{"formula": "rhombohedral Co5Pd", "sg": "R32", "xc": "SevenNet-0 (machine-learned potential)", "C44 [GPa]": 50.71, "polycrystalline Poisson's ratio ν (Hill average)": 0.376, "isotropic aggregate VP [km/s]": 5.064, "shear sound speed (polycrystalline) [km/s]": 2.257, "Debye temperature derived from elastic moduli [K]": 333.2}
{"formula": "CaZnSn2O6", "sg": "R3", "xc": "PBE", "theoretical energy gap [eV]": 1.88}
{"formula": "KLaSn2O6", "sg": "P4/mmm", "xc": "r2SCAN", "Voigt–Reuss–Hill shear modulus [GPa]": 95.43, "polycrystalline Young's modulus (Hill) [GPa]": 240.7, "C11 [GPa]": 309.0, "C12 [GPa]": 84.64, "C13 [GPa]": 101.1}
{"formula": "tetragonal Li2BaSrBr6", "sg": "P4/mmm", "xc": "PET-MAD-S 1.6 (machine-learned potential)", "C44 [GPa]": 18.41}